First-principles data

r2SCAN predicts that InAlF<sub>4</sub> in #15 has a density of 4.50 g/cm³, an energy above competing phases of 20 meV/atom and a cohesive energy of 4.76 eV/atom.

r2SCAN gives Ta<sub>2</sub>ReCoAl<sub>2</sub> in #12 a density of 12.31 g/cm³, an energy above competing phases of 129 meV/atom, a cohesive energy of 6.24 eV/atom and a states at Fermi level of 0.66 per eV per atom.

r2SCAN gives Lu<sub>3</sub>ZrC<sub>3</sub> in #214 a density of 9.35 g/cm³, an energy above competing phases of 20 meV/atom, a cohesive energy of 6.55 eV/atom and a states at Fermi level of 0.13 per eV per atom.

r2SCAN predicts that CsHf<sub>9</sub>N<sub>12</sub> in #157 has a density of 9.02 g/cm³, a cohesive energy of 6.98 eV/atom and a states at Fermi level of 0.189 per eV per atom.